revPBE gives BeF2 (Fm-3m, no. 225) (remark: doubtful: it includes the strain energy of another functional's geometry) an E − E(P3121) of 971.6 meV per atom. GFN1-xTB (tight binding) predicts that fluorite TiO2 (Fm-3m, no. 225) has an E − E(P3121) of 248.8 meV per atom. MACE-MPA-0 (machine-learned potential) gives Se (Pm-3m, no. 221) (remark: doubtful: it includes the strain energy of another functional's geometry) an E − E(P3121) of 92.61 meV per atom.